First-principles data

With r²SCAN, we obtain for Sb substituting for Si (9-fold site) in NbMoSi (space group P31m) (1 in 9) a unit cell dimension a of 6.978 angstrom, a unit cell dimension c of 3.348 angstrom, an average bond length at the dopant site (9 nearest neighbors) of 2.783 angstrom and a lattice volume change on a per-atom basis of 2.088 %.